Calculated properties

| crystal | space group | case | functional | result |
|---|---|---|---|---|
| (10-10) hexagonal LaIr surface | P63/mmc, no. 194 | 15.4 Å thick | r2SCAN+SOC | surface energy 0.99 J/m2 |
| (100) tetragonal SrMgIn3 surface | I-4m2, no. 119 | 9.3 Å thick | WC | surface energy 0.80 J/m2 |
| monoclinic TeSO4 | Cc, no. 9 | neutral Li_i, vs. pure elements, 24 atoms/cell | PBEsol | defect formation energy -0.99 eV |
| (101) tetragonal Fe2Pt5Ni3 surface | P4/mmm, no. 123 | 10.6 Å thick | EAM (force field) | surface energy 2.65 J/m2 |